- tetragonal calcium lanthanum thorium nitride CaLa2ThN4 (No. 139): r2SCAN electron effective mass in the ab plane 0.27 m_0, effective electron mass in the c direction 1.7 m_0
- monoclinic cesium potassium molybdenum selenide CsKMoSe4 (No. 11): r²SCAN+rVV10 electron effective mass along the b axis 1.0 m_0, me* (11° from c*) 4.2 m_0, electron effective mass in a direction tilted 11 degrees from the a axis 5.0 m_0
- monoclinic AsPSe4 (No. 15): r²SCAN+rVV10 electron effective mass in a direction tilted 13 degrees from the a axis 0.50 m_0, me* (13° from c*) 1.2 m_0, electron effective mass along the b axis 2.4 m_0
- monoclinic sodium lithium cerium selenide NaLi3Ce2Se6 (No. 12): r2SCAN electron effective mass along the b axis 20 m_0
- monoclinic Tl2SrP2O6 (No. 12): r2SCAN electron effective mass m* along a direction tilted 5° from the reciprocal axis a* 0.39 m_0, electron effective mass along the b axis 0.97 m_0, conduction-band effective mass at 5° from the c axis 1.6 m_0
- tetragonal potassium lithium telluride KLiTe (No. 129): r²SCAN+rVV10 electron effective mass in the ab plane 0.30 m_0, effective electron mass in the c direction 0.24 m_0
- rhombohedral lithium mercury zinc fluoride Li2HgZnF6 (No. 146): r2SCAN electron effective mass in the ab plane 0.56 m_0, effective electron mass in the c direction 0.57 m_0
- triclinic (NH4)2Mo4O13: r²SCAN+rVV10 electron effective mass at 10° from the b axis 6.3 m_0, electron effective mass along a direction 21° from [011] 19 m_0
- orthorhombic rubidium cerium bromide RbCeBr3 (No. 62): r²SCAN+U electron effective mass along the b axis 3.5 m_0
- monoclinic HfTeO5 (No. 15): r2SCAN me* (⊥ bc) 0.35 m_0, electron effective mass along the b axis 0.64 m_0, effective electron mass in the c direction 1.2 m_0
- monoclinic strontium bismuth oxide Sr2Bi2O5 (No. 11): r2SCAN effective electron mass in the c direction 0.21 m_0, electron effective mass along the b axis 1.9 m_0, me* (⊥ bc) 4.9 m_0
- Ca2NiF6 (P42/mnm): r²SCAN+U electron effective mass in the ab plane 32 m_0
- rhombohedral magnesium orthotellurate (No. 148): r2SCAN electron effective mass in the ab plane 0.44 m_0, effective electron mass in the c direction 0.49 m_0
- monoclinic C7H10N6O8 (No. 15): r²SCAN+rVV10 electron effective mass along the b axis 3.3 m_0, effective electron mass in the c direction 3.8 m_0
- Rb2ZrSi2O7 (P21/m): r2SCAN electron effective mass along the b axis 0.92 m_0, me* along [101] 1.3 m_0, electron effective mass along a direction 13° from [10−1] 3.6 m_0
- orthorhombic magnesium selenide (No. 59): r²SCAN+rVV10 electron effective mass along the b axis 0.23 m_0, effective mass of electrons along the crystallographic a axis 0.24 m_0, effective electron mass in the c direction 0.26 m_0